DFT results

| crystal | system | functional | remark | shortest lattice parameter of the pseudocubic cell [Å] | intermediate axis length of the pseudocubic unit cell [Å] | maximum pseudocubic lattice parameter [Å] |
|---|---|---|---|---|---|---|
| erbium-doped tetragonal Hf0.5Zr0.5O2 (space group P42/nmc) with Er on 12.5% of its cation sites and compensating vacancies on 3.12% of its O sites | zero stress, one Hf14Zr14Er4O62 special quasirandom structure (SQS) | r2SCAN+rVV10 | not checked against measurements | 5.106 | 5.123 | 5.130 |
| monoclinic Hf0.5Zr0.5O2 (P21/c) with uncompensated O vacancies on 1.56% of O sites | ε_xx = ε_yy = +2% referred to the polar phase's (111) plane, this phase's own lowest-energy orientation, one SQS realization, Hf16Zr16O63 | r2SCAN+rVV10 | not checked against measurements | 4.952 | 5.101 | 5.322 |
| tetragonal (P42/nmc) Hf0.5Zr0.5O2 with Dy on 6.25% of the cation sites and compensating vacancies on 1.56% of the O sites | stress-free, one quasi-random Hf15Zr15Dy2O63 cell | r²SCAN | not checked against measurements | 5.094 | 5.103 | 5.194 |
| antipolar Pbca ZrO2 co-doped with 3.12% Gd on the cation sublattice and 1.56% F on the anion sublattice | zero stress, one Zr31GdO63F special quasirandom structure (SQS) | r2SCAN+rVV10 | not checked against measurements | 5.044 | 5.099 | 5.270 |
| t-phase ZrO2 (space group P42/nmc) with 12.5 cation% Ce | zero stress, one Zr28Ce4O64 special quasirandom structure (SQS) | r2SCAN+rVV10 | - | 5.125 | 5.127 | 5.231 |
| antipolar orthorhombic (Pbca) Hf0.5Zr0.5O2 with Lu on 12.5% of the cation sites and Ta on 12.5% of the cation sites | stress-free, one quasi-random Hf12Zr12Lu4Ta4O64 cell | PBEsol | not checked against measurements | 5.008 | 5.067 | 5.230 |
| monoclinic (P21/c) HfO2 with Gd on 6.25% of the cation sites and compensating vacancies on 1.56% of the O sites | clamped to the polar phase's (111) plane at +2% biaxial strain, in its own lowest orientation, one quasi-random Hf30Gd2O63 cell | r2SCAN+rVV10 | not checked against measurements | 4.971 | 5.124 | 5.309 |
| tetragonal (P42/nmc) HfO2 with Al on 6.25% of the cation sites and Ta on 6.25% of the cation sites | clamped to the polar phase's (001) plane at 0% biaxial strain, in its own lowest orientation, one quasi-random Hf28Al2Ta2O64 cell | PBEsol | not checked against measurements; the tetragonal cell is distorted, and is tetragonal only on average | 4.981 | 5.087 | 5.230 |